First-principles data

r2SCAN+D3(BJ) run on ScAl2Si in I-4m2, (100) surface, 3.9 Å film finished: work function = 4.0 eV